Simulation summary

Formula	System	Theory	Remark	MTCS at 100 eV [Å²]	MTCS at 300 eV [Å²]	MTCS at 1000 eV [Å²]	MTCS at 3000 eV [Å²]
free pair of neutral silicon and indium atoms	lowest electronic state found, classical scattering, repulsive part of the potential, vs. center-of-mass energy	scalar-relativistic Hartree-Fock	not checked against measurements	3.88	2.36	1.21	0.577
an isolated pair of neutral Kr and Xe atoms	lowest electronic state found, classical scattering by the repulsive part of the potential, by centre-of-mass energy	scalar-relativistic r2SCAN	this method missed its lab check on noble gases' repulsion below 80 eV	6.04	3.53	1.87	0.973
an isolated pair of neutral Ga and Zr atoms	lowest electronic state found, classical scattering by the repulsive part of the potential, by centre-of-mass energy	scalar-relativistic ωB97M-V	not checked against measurements	4.28	2.61	1.42	0.761
free pair of neutral chromium and niobium atoms	lowest electronic state found, classical scattering, repulsive part of the potential, vs. center-of-mass energy	scalar-relativistic r2SCAN	not checked against measurements	3.52	2.33	1.33	0.683